formula & space group & system & method & result \\
\hline
AgZn2AlS4 & I-42m & - & PET-MAD-S 1.6 (machine-learned potential) & volume 20 Å³ per atom \\
SnSi4Ge2C & Pm & -1% (001) biaxial strain & PET-OMAD-S (machine-learned potential) & lowest optical phonon at the zone centre (negative if imaginary) 63.63 cm⁻¹ \\